Calculated properties

At the HSE06 on r²SCAN geometries level, an In atom (bonded to 6 O; 3.54 Å from the defect) at interstitial H (charge -1; as a hydroxyl; nearest metals In at 2.6 Å, In at 2.6 Å, In at 2.6 Å, In at 2.8 Å and In at 3.1 Å) in amorphous indium gallium oxide with an atomic In:Ga ratio of 3:1 (remark: such values missed their lab check, which had only other elements; a learned potential made the glass; it may ionize in a larger cell; metals trap two of the electrons, and in HSE06 such forms are almost never as stable as charge +1; includes a lasting rearrangement of the glass; the sign means little, as η is near 1) shows a quadrupole coupling C_Q of ¹¹⁵In of -215 MHz.